Simulation summary

PBEsol (partly with r2SCAN force constants) + T-matrix and Boltzmann transport predicts that Te on C's site in 3C-SiC (space group F-43m) (charge +2, no free-carrier scattering, 1e20 defects/cm³) (remark: the same calculation in r2SCAN missed its lab check on dopants that give free carriers; the defect's scattering is probably a little low; may not be converged in the phonon mesh) has a lattice thermal conductivity at 200 K of 208 W/(m K), a lattice thermal conductivity at 400 K of 135 W/(m K) and a lattice thermal conductivity at 600 K of 100 W/(m K).
r2SCAN + T-matrix and Boltzmann transport gives the Si_Ga defect in ZnInGaO4 (space group #160) (ordered model, charge +1, no free-carrier scattering, 1e20 defects/cm³, averaged over directions) (remark: this method missed its lab check on dopants that give free carriers; the defect's scattering is probably a little low; the real, disordered material conducts heat much less well) a lattice thermal conductivity at 200 K of 40.0 W/(m K), a lattice thermal conductivity at 400 K of 16.5 W/(m K) and a lattice thermal conductivity at 600 K of 10.5 W/(m K).